(111)-oriented Co7Ni surface in Fm-3m, no. 225, terminated by 4 Co, with Co3Ni beneath
functional: r²SCAN
work function: 5.07 eV

(101)-oriented HfAl2Ge surface in I4/mmm, no. 139, Ge-terminated, with Al beneath
functional: r²SCAN
work function: 4.38 eV

(10-11)-oriented IrSb surface in P6_3/mmc, no. 194, terminated by a half layer of Ir, with Sb beneath
functional: r²SCAN
work function: 4.54 eV

Hf3NbC2N2 in R-3m, (10-11) surface, ending in half a plane of Nb over N
functional: r²SCAN
work function: 3.95 eV

(130)-oriented Mg2Au3Al surface in Cmmm, no. 65, Au-terminated, with Au and Mg2Al beneath
functional: r²SCAN
work function: 4.66 eV

La2InSi2 in Pbam, (110) surface, ending in In over Si
functional: r²SCAN
work function: 3.21 eV

(110)-oriented kappa-Co3AlC surface, terminated by 2 Co, with CoAlC beneath
functional: r²SCAN
work function: 4.24 eV

(111)-oriented Sr6Mg23 surface in Fm-3m, no. 225, terminated by Mg (out of 3 Mg), with Mg beneath
functional: r²SCAN
work function: 3.38 eV

(10-11)-oriented Mg23Al30 surface in R-3, no. 148, Al-terminated, with Mg beneath
functional: r²SCAN
work function: 3.91 eV

(111)-oriented Ru2NbIn surface in Fm-3m, no. 225, In-terminated, with Ru beneath
functional: r²SCAN
work function: 4.69 eV

Mg4Ag3 in I4/mmm, (101) surface, ending in half a plane of Ag over Ag and Mg
functional: r²SCAN
work function: 3.77 eV

(001)-oriented Mg4InSn5 surface in P4/mmm, no. 123, Sn-terminated, with Mg, Sn, Mg, Sn, Mg, Sn and Mg beneath
functional: r²SCAN
work function: 4.51 eV

Sc3Zn3O in Fd-3m, (110) surface, ending in half a plane of Zn over Sc2Zn3O
functional: r²SCAN
work function: 3.61 eV

(221)-oriented NdB4 surface in P4/mbm, no. 127, terminated by 2 B, with Nd beneath
functional: r²SCAN
work function: 3.90 eV

(100)-oriented Ta8CN7 surface in Fm-3m, no. 225, Ta4N4-terminated, with Ta4CN3 beneath
functional: r²SCAN
work function: 2.93 eV

(010)-oriented Zr7S12 surface in P-1, no. 2, terminated by 2 S, with 2 S and 4 Zr beneath
functional: r²SCAN
work function: 4.71 eV